Calculations on the As_{Si}–N_{i} pair in Si (charge +1, spin 1/2, about C1 symmetry, nucleus: Si with 4 Si at 2.33 to 2.36 Å, 3.72 Å from the atom with the most spin, the lower in isotropic coupling's size of 2 such) with DD-PBE0 on HSE06 geometries (remark: this charge is never the stable one) yield an atomic spin population (Voronoi partitioning) of 0.030 electrons. With HSE06, we obtain for Mg on Si's site next to interstitial H in 4H-SiC (P63mc) (4H polytype, charge +1, spin 1, on the quasi-cubic site of Si, about Cs symmetry, nucleus: Si with 4 C at 1.85 to 1.90 Å, 3.74 Å from the atom with the most spin) an atomic spin population (Voronoi partitioning) of -0.002 electrons, a net s-electron spin within the atom's projector augmented-wave sphere of -0.002 electrons, a p contribution to the site's PAW-sphere spin magnetisation of -0.006 electrons and an integrated d spin density inside the atomic PAW sphere of 0.006 electrons. With PBEsol on HSE06 geometries, we obtain for an Al_{Hf} center in monoclinic HfO2 (charge +1, spin 1, about C1 symmetry, nucleus: Hf with 7 O at 2.01 to 2.29 Å, 4.08 Å from the atom with the most spin) (remark: a lower, rearranged state exists) an atomic spin population (Voronoi partitioning) of -0.009 electrons. Calculations on the Mg_{Si}–v_{O} pair in α-quartz SiO2 (charge +1, spin 1/2, about C1 symmetry, nucleus: Si with 4 O at 1.58 to 1.81 Å, part of the defect, 5.81 Å from the atom with the most spin) with DD-PBE0 on HSE06 geometries (remark: HSE06, which gave the structure, may spread the hole too far) yield an atomic spin population (Voronoi partitioning) of 0.000 electrons. Calculations on a vacancy of O next to a vacancy of O in HfSiO4 (I41/amd) (charge -3, spin 1/2, about C1 symmetry, nucleus: Si with 4 O at 1.59 to 1.64 Å, 3.21 Å from the atom with the most spin) with PBEsol on HSE06 geometries yield an atomic spin population (Voronoi partitioning) of 0.006 electrons. With DD-PBE0 on HSE06 geometries, we obtain for an O_{i} center in hexagonal La2O3 (P-3m1) (charge +1, spin 1/2, about Ci symmetry, nucleus: La with 7 O at 2.36 to 2.73 Å, 4.73 Å from the atom with the most spin, mean of 2 alike) (remark: this charge is never the stable one) an atomic spin population (Voronoi partitioning) of 0.000 electrons. Calculations on a vacancy of Si in Si2N2O (Cmc21) (charge -1, spin 1/2, about C1 symmetry, nucleus: Si with 1 O at 1.63 Å and 3 N at 1.72 to 1.73 Å, 3.7 Å from the atom with the most spin) with DD-PBE0 on HSE06 geometries (remark: this charge is never the stable one) yield an atomic spin population (Voronoi partitioning) of 0.001 electrons. Calculations on a C_{i} center in zinc-blende SiGe (an ordered alloy, charge +1, spin 1/2, about C2v symmetry, nucleus: Si with 4 Ge at 2.38 to 2.40 Å, 6.94 Å from the atom with the most spin, mean of 4 alike) with PBEsol on HSE06 geometries (remark: sensitive to the k-mesh) yield an atomic spin population (Voronoi partitioning) of 0.002 electrons.